Pt2Pd7 in P-31m, #162, neutral V_Pt center, periodic cell with 27 atoms / PBEsol / density of states N(E) averaged over approximately EF ± 0.4 eV 1.633 states/eV per atom
YSc2InN4 in Cmmm, #65 / DD-RSH-CAM / computed largest gap near EF 2.079 eV / computed gap between the highest occupied and lowest unoccupied levels 2.079 eV
Bi2S2Se, 2D sheet / r²SCAN+D4 / electron affinity (EA) 5.18 eV
SrAu2Zn2 in Cmme, #67, Ag_Zn center (4-fold site), 1 out of 12 / MACE-MPA-0 (machine-learned potential) / substitution energy E_sub 0.31 eV
HfZrSe4 in P2/m / PET-MAD-S 1.6+D3(BJ) (machine-learned potential) / B0 34 GPa
RbMoPO5Cl(1 0 0) slab in P4/nmm, #129, d_slab = 12.9 Å / LDA / largest single-site spin moment (m_max) 0.763 Bohr magnetons
Na2PtTe2(0 1 0) slab in Cmc2_1, #36, d_slab = 11.4 Å / HSE12s / computed bandgap energy 1.15 eV
Ga2Al2P3Sb in P3m1, neutral Sb vacancy, 32-atom cell, from the pure elements / LDA (remark: doubtful: it includes the strain energy of another functional's geometry) / defect formation enthalpy ΔHf 2.15 eV
Ge5Si(1 1 0) slab in C2/m, #12, H-capped slab of thickness 7.6 Å / r²SCAN / excess energy per unit surface area vs. the bulk and free H2 molecules 0.374 J m⁻²
LaPt4Ag in F-43m, #216, Cu_Pt center, 1 out of 16 / PBEsol / density of states N(E) averaged over approximately EF ± 0.4 eV 0.578 states/eV per atom
Zr2Ti2CrN5 in I4mm, #107 / PBEsol+DMFT (remark: not the ground state) / maximum dynamically screened moment of a d shell in the paramagnetic state 2.809 Bohr magnetons / max. d-shell μ_inst 3.125 Bohr magnetons
Cs2VF4 in I4/mmm, #139, O_F center (next to 1 V), 1 out of 20 / HSE06 (remark: not the ground state) / computed gap between the highest occupied and lowest unoccupied levels 2.514 eV / cell spin magnetic moment 14 Bohr magnetons / largest single-site spin moment (m_max) 2.706 Bohr magnetons